## Al(CH3)2F* dissociation to Al(CH3)2* + F* at the (111) surface of platinum
RPBE//rev-vdW-DF2 results
remark: the barrier may be far too high, as the path may not begin at the reactant's lowest pose; a reactant or product has no intact minimum
ETS relative to the gas-phase reactant: 0.41 eV

## HfZrO4 in Pc, interstitial O, net spin 0 μB at charge +2 and 1 μB at charge +1, in a metastable form at charge +1
DD-r2SCAN results
remark: one charge is never the lowest (negative U)
(+1/+2) defect level above the top of the valence band: 1.70 eV
(+1/+2) defect level below the bottom of the conduction band: 4.63 eV

## bond-breaking step that turns adsorbed CH3OH into adsorbed CH2OH plus hydrogen adatom on Si/Ti-terminated Ti5Si3(0001)
harmonic transition-state theory on r2SCAN+rVV10//rev-vdW-DF2 results
remark: the same calculation in rev-vdW-DF2 missed its lab check on barriers; run without spin, with rev-vdW-DF2's change with spin added; the program warned about an electronic state
log10(kf/s⁻¹) at 200 °C: 6.2
log10(kf/s⁻¹) at 300 °C: 7.2
log10(kf/s⁻¹) at 400 °C: 7.9
log10 of the reverse rate coefficient in s⁻¹ per surface site at 300 °C, for unit coverages of the reacting species: -8.9
common logarithm of the reaction probability per molecule striking the surface from the gas at 300 °C: 0.0

## single W impurity atom in fluorosilicate glass (FSG) (SiOF) with 7% F, charge state q = +1, arithmetic mean over cells
DFT-r2SCAN results
remark: the glass is a bond-switching model
QTAIM charge of W at the start of migration: 1.44 e
M_tot (initial state of migration): 3 Bohr magnetons
first-neighbor distance of W at the starting point of the migration path: 1.87 angstrom
strain energy of the glass in the initial state of migration: 7.05 eV

## F-decorated O vacancy near the Al2O3 interface on the As-terminated In0.5Ga0.5As(001) surface, 5.2 Å into amorphous Al2O3 from interface 1, the upper As-terminated In0.5Ga0.5As(001) face against Al2O3
DFT-HSE06 results
remark: one site in one model; not checked against measurements
energy released on binding a free F atom, with the defect in charge state +1 both before and after: 6.78 eV

## Ge in Fd-3m, Te on Ge's site at the 90° Shockley partial, Burgers vector 1/6⟨112⟩, line along ⟨110⟩, glide plane (111), core structure: glide set, with the double-period reconstruction, one defect per 16.1 Å of line
DFT-r2SCAN results
remark: this method missed its lab check in Si
dislocation binding energy with the Fermi level at the middle of the band gap, positive if attractive, defect charge +2 in the bulk and +1 at the dislocation core: 0.79 eV
binding energy to the dislocation in charge state +1 (positive = attractive): 0.94 eV

## diamond cubic Si in Fd-3m, Al on Si's site next to interstitial Li, charge 0, C3v symmetry, local vibrational mode: the only one, shared by the defect's Al and Li
PBEsol at r2SCAN's lattice results
ω_harm (64-site cell, 1 k-point): 531 cm⁻¹

## SiH3SiH2 adsorbed on the Si-terminated (112) surface of tetragonal WSi2 precovered with Si at 14.5 nm⁻², slab cell with a surface area of 1.24 nm²
r2SCAN+rVV10//rev-vdW-DF2 results
remark: the same calculation in rev-vdW-DF2 missed its lab check on clean surfaces; an adsorbed state may be short-lived; the search may have missed a lower arrangement of the layer
reaction energy of formation from gaseous SiH4 and gaseous H2: -1.10 eV
weakening of adsorption relative to the clean surface (positive if weaker): -0.09 eV

## adsorbed CH2CH2OH on Mo(110) with preadsorbed C6H6 at 1.7 per nm², slab cell with a surface area of 1.75 nm²
rev-vdW-DF2 results
nearest-neighbour C_ads–Mo_surf distance: 2.28 angstrom
nearest-neighbour H_ads–Mo_surf distance: 2.13 angstrom
nearest-neighbour O_ads–Mo_surf distance: 2.32 angstrom
longest C-H bond length in the adsorbate: 1.14 angstrom
internal C-C bond length of the adsorbate: 1.52 angstrom
r(C–O) within the adsorbate: 1.46 angstrom

## [WOF2(OH)2]- (solvent: water), distorted trigonal bipyramidal, doublet
ωB97M-V/SMD//B3LYP-D4 with no outer waters results
E_HOMO: -7.495 eV
E(LUMO) (may correspond to a diffuse state): 0.873 eV
Gibbs energy of solvation in a continuum solvent: -256.8 kJ/mol
dipole moment relative to the centre of mass: 3.98 D

## amorphous Ga-Zn oxide (Ga:Zn = 1:2), Ga atom (bonded to 4 O; 2.59 Å from the defect) at interstitial H (charge +1; as a hydroxyl; nearest metals Zn at 2.3 Å, Zn at 2.4 Å, Ga at 2.6 Å, Zn at 2.7 Å and Zn at 3.1 Å)
HSE06 on r2SCAN geometries results
remark: such values missed their lab check; a learned potential made the glass; includes a lasting rearrangement of the glass; the sign means little, as η is near 1
⁷¹Ga NMR quadrupolar coupling parameter C_Q: -18.8 MHz

## (Ba, W) co-doped monoclinic HfO2 (P21/c) with 3.12% Ba and 3.12% W on the cation sites, zero stress, one Hf30BaWO64 special quasirandom structure (SQS)
r2SCAN+rVV10 results
unit-cell angle β: 98.8 degrees
cell volume per cation: 34.52 Å³

## clean (110) surface of GaAs strained in-plane by +1.5%, reaction PH3(g) → PH2* + H* (dissociative adsorption; PH2 goes to the Ga atom and H to the As atom) at two bonded surface atoms (bare Ga and bare As), in-plane supercell area 1.39 nm²
r2SCAN+rVV10 results
net Bader charge of the reacting As atom at the saddle point: -0.61 e
net Bader charge of the reacting Ga atom at the saddle point: 0.75 e
net Bader charge of the reacting P atom at the saddle point: 0.82 e
net Bader charge of the reacting H atom at the saddle point: 0.02 e

## a-SiOₓ, x = 1.5, with a single Ti interstitial, charge state +2, EF at midgap, averaged over the lowest-energy site of each cell
PBEsol on r2SCAN geometries results
remark: not checked against measurements; the glass is a bond-switching model; the glass settled further in some cells
insertion energy relative to bulk Ti: 3.21 eV
formation energy with μ_Ti set to the energy of an isolated Ti atom: -2.61 eV

## β-Si3N4(0001) terminated with 6.0 NH2/nm² and 6.0 NH/nm², etch step (*N)2SiF2 + HCl(g) → (*N)SiClF2 + *NH (HCl breaking the Si-N back bond; once the site has reacted with 1 HF; the site also has a dative bond to *NH2), 1.50 nm² slab cell
r2SCAN+rVV10 results
remark: not checked against measurements; a proton is already shared or passed in the adsorbed state
adsorption energy before reaction (negative if bound): -1.05 eV

## gaseous GaMe(NHtBu), name: (tert-butylamido)(methyl)gallium
binary-encounter-Bethe (BEB) theory on G0W0 levels//ωB97X-D3(BJ) results
remark: not checked against measurements
total electron-impact ionization cross section at 50 eV: 20.2 Å²
total electron-impact ionization cross section at 70 eV: 21.2 Å²
total electron-impact ionization cross section at 100 eV: 20.5 Å²
total electron-impact ionization cross section at 200 eV: 16.4 Å²
total electron-impact ionization cross section at 500 eV: 9.79 Å²
total electron-impact ionization cross section at 1000 eV: 6.02 Å²

## a-InGaZnO (In:Ga:Zn = 3:2:1), O atom (bonded to 4 In and 1 Zn; 3.40 Å from the defect) at an O vacancy (charge 0; the missing O was bonded to 2 In, 1 Ga and 1 Zn; nearest metals Zn at 1.5 Å, Ga at 1.7 Å, In at 2.2 Å, In at 2.7 Å and In at 3.2 Å)
LAK on r2SCAN geometries results
remark: such values missed their lab check; a learned potential made the glass
¹⁷O quadrupole coupling C_Q (eQV_zz/h): -1.55 MHz

## near-interface V_O–S defect in the o-Hf0.5Zr0.5O2(100)/a-SiO2 stack, 0.3 Å beyond interface 1, inside orthorhombic Hf0.5Zr0.5O2
DFT-r2SCAN results
remark: one site in one model; one charge is only metastable; the same calculation in HSE06 missed its lab check
E(0/-1) − Ev, orthorhombic Hf0.5Zr0.5O2: 4.56 eV

## the reaction SiH3Cl* → SiH2Cl* + H* on Si-terminated CoSi2(111) precovered with 2.7 Me-amd per nm², 1.49 nm² cell, Me-amd: N,N'-dimethylacetamidinate
rev-vdW-DF2 results
remark: this method missed its lab check on clean surfaces' barriers; the layer rearranges into a lower form than its reference; the layer has a lower arrangement that the search missed; DFT didn't follow the whole path
Ea of the reverse step, with the products adsorbed apart as the reference: 1.48 eV

## CHF3 on clean GaN(10-10), coverage 1.01 × 10¹⁴ cm⁻², molecular state
ωB97M-V//r2SCAN+rVV10 results
remark: not checked against measurements
adsorbate binding energy Eb (more negative = stronger binding): -0.62 eV

## 5-atom Sn cluster on single-layer hexagonal BN, putative global minimum, unreacted with the surface
DFT-PBEsol results
remark: the same calculation in r2SCAN+rVV10 missed its lab check
Eb = [n E_adatom/slab − E_cluster/slab − (n − 1) E_slab]/n: 2.25 eV
detachment energy of one atom to an isolated adatom: 2.93 eV
dissociation energy into adsorbed 3-atom and 2-atom clusters: 4.41 eV

## a-SiO2 terminated by OH at an areal density of 4.1 nm⁻², loss peak (mostly the O-H stretch of hydrogen-bonded OH bonded to Si) in the infrared difference spectrum (after less before, reacting groups only, field normal to the surface, 20 cm-1 line width) of the step O-H* + (O)2Hf(NEtMe)2* → (O)3Hf(NEtMe)* + HNEtMe (earlier: Hf(NEtMe)4 binds at O-H and loses NEtMe as HNEtMe, then the grafted group loses NEtMe as HNEtMe to another O-H), 1.5 nm² per periodic cell
r2SCAN+rVV10 results
remark: not checked against measurements; one small patch, and a learned potential made the glass; the product may have lower forms
IR intensity loss per cell (equivalent single line of the same peak height): 19 km/mol

## otherwise unpassivated InN(10-10) surface, reaction C2H5* + H* → C2H6(g) (recombinative desorption) at two bonded surface atoms (In-C2H5 and N-H), in-plane supercell area 1.61 nm²
r2SCAN+rVV10 results
remark: this method missed its lab check on barriers
ΔE‡: 2.38 eV
reverse reaction barrier relative to the adsorbed product state: 1.09 eV

## reaction TaI5(g) → TaI5(s)
rev-vdW-DF2 results
remark: this method missed its lab check, putting depositions too far uphill
reaction energy (electronic): -1.25 eV
ΔrG at 200 °C, pi = 1 bar for every gas: -0.30 eV
ΔrG at 300 °C, pi = 1 bar for every gas: -0.11 eV
ΔrG at 400 °C, pi = 1 bar for every gas: 0.06 eV